First-principles data

[r2SCAN meta-GGA] KLiRbIrH6 (F-43m): average volume per atom = 14 Å³ per atom
[r2SCAN meta-GGA] In3Ru (P4_2/mnm), +1% biaxial strain in the (110) plane: average volume per atom = 23 Å³ per atom